Computed values

crystal  space group  system  theory  remark  result
amorphous Ga-Zn oxide (Ga:Zn = 2:1)  -  O atom (bonded to 2 Ga and 1 Zn; 2.89 Å from the defect) at interstitial H (charge -1; as a hydroxyl; nearest metals Ga at 2.4 Å, Ga at 2.4 Å, Ga at 2.6 Å, Ga at 2.9 Å and Ga at 3.0 Å)  r²SCAN  not checked against measurements; a learned potential made the glass; metals trap two of the electrons; includes a lasting rearrangement of the glass; without the cell's charged background, about 0.2 eV higher per unit of positive charge; with the core hole its sign may differ  initial-state chemical shift of the O 1s binding energy from its mean in the defect-free film 0.05 eV; initial-state oxygen 1s core-electron binding energy minus that of the same atom without the defect -0.37 eV
iridium  Fm-3m  osmium impurity atoms dissolved  optB86b-vdW on r2SCAN geometries  the same calculation in r2SCAN missed its lab check on differences between solutes  equilibrium vacancy-mechanism diffusion activation energy Q, measured from its lowest-energy site 4.88 eV